Eu2PCl (space group R-3m) by r2SCAN+rVV10 → density 5.81 g/cm³, energy above competing phases -38 meV/atom, cohesive energy 4.40 eV/atom, states at Fermi level 0.41 per eV per atom
Sr2Mn3NiAs4 (space group C2/m) by DFT (r2SCAN) → largest atomic moment 3.93 μB, magnetisation 0.00 T, size of the spin polarisation at Fermi level 0.0 %, lead of parallel spins over the best other order -163 meV per magnetic atom